Simulation summary

Am6VO12 in R-3 by r2SCAN meta-GGA -> atomic volume 14.1 A^3/atom
SrMg2Rh in Cmcm by r2SCAN meta-GGA -> per-atom electron population of the occupied Rh(4d) states 9.1, centroid of the occupied Rh 4d PDOS (EF = 0) -1.87 eV
LaScMg4 in Cm by r2SCAN meta-GGA -> atomic volume 25.9 A^3/atom
Ca2LaSbO6 in R-3, no. 148 by r2SCAN meta-GGA -> mean Ca Bader volume 12.7 Å^3, mean La Bader volume 18.8 Å^3, mean Sb Bader volume 9.0 Å^3, mean O Bader volume 15.3 Å^3
Mg3PdAl3Ge2 in P-62m, no. 189 by r2SCAN meta-GGA -> formation energy per atom -0.38 eV/atom
AgCuS2 in Pmmm, no. 47 by r2SCAN meta-GGA -> mean Bader charge on silver atoms 0.49 e, mean Bader charge on copper atoms 0.66 e, mean Bader charge on sulfur atoms -0.58 e
CrO(SeO4) in P-1, no. 2 by r2SCAN meta-GGA -> main component Vzz of the EFG tensor at Se -2.74 ×10²¹ V/m², selenium electric field gradient (EFG) asymmetry parameter 0.89
Nb6OsPt in Pm-3 by r2SCAN meta-GGA -> D(EF) 0.57 per eV per atom
NaEuS2 in R-3m, no. 166 by r2SCAN meta-GGA -> magnetization M 1.50 μB/atom
Na5Sn2 in R-3m, no. 166 by r2SCAN meta-GGA (remark: metallic, and in good metals electrons carry most of the heat) -> κe (Wiedemann–Franz, 300 K) 23 W/(m K), Pugh's ductility index (B/G) 1.79, longitudinal elastic wave velocity (vl) 3.42 km/s, transverse acoustic velocity 1.94 km/s, average sound speed v_avg 2.15 km/s, ΘD 214 K, minimum lattice thermal conductivity κ_min 0.45 W/(m K)
NaRhGeO4 in Imma by r2SCAN meta-GGA -> per-atom electron population of the occupied Rh(4d) states 7.3, centroid of the occupied Rh 4d PDOS (E_VBM = 0) -1.92 eV, per-atom electron population of the occupied Ge(4s) states 0.7, centroid of the occupied Ge 4s PDOS (E_VBM = 0) -8.25 eV, per-atom electron population of the occupied Ge(4p) states 0.9, centroid of the occupied Ge 4p PDOS (E_VBM = 0) -5.75 eV
TiV2C in Cmcm, no. 63 by r2SCAN meta-GGA (remark: metallic, and in good metals electrons carry most of the heat) -> κe (Wiedemann–Franz, 300 K) 15 W/(m K), Pugh's ductility index (B/G) 1.83, longitudinal elastic wave velocity (vl) 8.16 km/s, transverse acoustic velocity 4.58 km/s, average sound speed v_avg 5.10 km/s, ΘD 674 K, minimum lattice thermal conductivity κ_min 1.9 W/(m K)
HfRuAl3 in Pm-3m, no. 221 by r2SCAN meta-GGA -> reflectivity at 450 nm 48 %, reflectivity at 550 nm 50 %, reflectivity at 633 nm 53 %, reflectivity at 650 nm 54 %
La3CBi in Cmmm, no. 65 by r2SCAN+rVV10 -> centroid of the occupied Bi 6s PDOS (EF = 0) -10.97 eV, per-atom electron population of the occupied Bi(6p) states 3.6, centroid of the occupied Bi 6p PDOS (EF = 0) -2.59 eV
LiCuPdO4 in Imma by r2SCAN meta-GGA -> calculated band-gap energy 0.81 eV
Mg2IrAl in P63/mmc, no. 194 by r2SCAN meta-GGA -> main component Vzz of the EFG tensor at Mg -0.97 ×10²¹ V/m², magnesium electric field gradient (EFG) asymmetry parameter 0.00, size of the Mg NMR quadrupolar coupling CQ 4.67 MHz, highest zero-field quadrupole resonance frequency of the Mg nuclei 1.40 MHz, main component Vzz of the EFG tensor at Al 5.31 ×10²¹ V/m², aluminum electric field gradient (EFG) asymmetry parameter 0.00